First-principles data

- wet-etch step in which H<sub>2</sub>O<sub>2</sub> cleaves the Sc-N bond of Sc(OH)F(H<sub>2</sub>O)-NHSc(OH)<sub>2</sub>(H<sub>2</sub>O), a cluster representing ScN, in water without breaking its own O-O bond, 3 additional explicit waters, etchant concentration 1 mol/L, via initial coordination of the entering group to the metal: ωB97M-V/C-PCM//B3LYP-D4 (remark: this method missed its lab check; includes the metal's uptake of water; the metal may hold too few waters; forms with a further bridge, which can be much lower, were left out) reactant-complex free energy at 25 °C, referenced to the free reactants -93.2 kJ/mol, ΔG<sub>TS1</sub> referenced to the separate reactants (Sc–O bond making and H transfer, T = 25 °C) -63.5 kJ/mol, ΔG of the intermediate vs. separated reactants (bond intact, new ligand other than H2O on the metal, 25 °C) -115.7 kJ/mol, Gibbs free energy ΔG at 25 °C of the second transition state, in which the Sc–N bond breaks and H is transferred, referenced to infinitely separated reactants -64.8 kJ/mol, ΔG<sub>PC</sub> relative to isolated reactants (T = 25 °C) -173.2 kJ/mol